Simulation summary

Zn3GaAl3 in P63/m; r2SCAN meta-GGA; nearest neighbours (Zn–Al): 2.70 Å; nearest neighbours (Ga–Al): 2.77 Å
NiGeTaO6 in P42nm; r2SCAN+U; field gradient Vzz (Ni): 7.88 ×10²¹ V/m²; field gradient's asymmetry (Ni): 0.16; quadrupole coupling size (Ni): 30.9 MHz; highest NQR line (Ni): 15.5 MHz; field gradient Vzz (Ge): -3.54 ×10²¹ V/m²; field gradient's asymmetry (Ge): 0.94
strontium astatide in P-3m1; r2SCAN+rVV10; formation energy: -1.67 eV per atom
Zr5Rh4Zn in P4/mmm; r2SCAN meta-GGA; elastic constant (C11): 209 GPa; elastic constant (C12): 153 GPa; elastic constant (C13): 126 GPa; elastic constant (C33): 210 GPa; elastic constant (C44): 39.9 GPa; elastic constant (C66): 45.8 GPa
C17H12I2N2O2 in C2; r2SCAN+rVV10; calculated least direct gap with spin-orbit coupling: 1.99 eV
C10H10Br2N6O2Zn in P21/m; r2SCAN+rVV10; nearest neighbours (N–H): 1.01 Å; nearest neighbours (C–H): 1.08 Å; nearest neighbours (C–O): 1.24 Å; nearest neighbours (C–N): 1.33 Å; nearest neighbours (Zn–N): 2.07 Å; nearest neighbours (Zn–Br): 2.33 Å
Fe3SnV2(PO4)6 in P1; HSE06 hybrid DFT; sizes of the largest moments within atomic spheres (Fe): 4.03 μB; sizes of the largest moments within atomic spheres (V): 2.22 μB
terbium oxide telluride in I4/mmm; r2SCAN meta-GGA (remark: 4f levels left out); energy above hull: 0.0 meV/atom; density: 8.20 g/cm³; formation energy with spin-orbit coupling: -3.271 eV/atom
CsPdNpSe3 in Cmcm; r2SCAN+rVV10; resistivity times mean free path along worst axis: 944 ×10⁻¹⁶ Ω m²; spin polarisation of current: 34 %
MnIn2Ti2S6 in C2/m; r2SCAN meta-GGA; plasma frequency: 0.66 eV; rms Fermi velocity: 2.23 ×10⁵ m/s; resistivity times mean free path: 320 ×10⁻¹⁶ Ω m²; lowest plasma frequency: 0.36 eV; highest plasma frequency: 0.90 eV; resistivity times mean free path along best axis: 228 ×10⁻¹⁶ Ω m²
K6NiBr8 in Fm-3m; r2SCAN+U+rVV10; volume: 35.4 Å³ per atom
C10H21Cl2N3OPt in P-1; HSE06 hybrid DFT; calculated least direct gap: 4.97 eV; calculated band gap with spin-orbit coupling: 4.76 eV; calculated least direct gap with spin-orbit coupling: 4.78 eV
CsPr(SO4)2 in Pnna; r2SCAN shifted to the HSE06 gap; refractive index at long wavelengths: 1.64; electronic permittivity: 2.69; refractive index at 589 nm: 1.65; birefringence at long wavelengths: 0.034; birefringence at 589 nm: 0.037; Abbe number: 72
CeCrP2N6 in C2/c; r2SCAN meta-GGA; electrons per atom (filled shells, P 3p): 1.3; band centre from the Fermi level (filled shells, P 3p): -6.64 eV; electrons per atom (filled shells, N 2p): 4.2; band centre from the Fermi level (filled shells, N 2p): -3.58 eV
Ag7Al3 in Pm; r2SCAN meta-GGA; interband ε2 (3 eV): 6.9; interband ε2 (5 eV): 3.4
Sr6RhIr in Amm2; r2SCAN+rVV10; nearest neighbours (Sr–Ir): 2.99 Å; nearest neighbours (Sr–Rh): 3.00 Å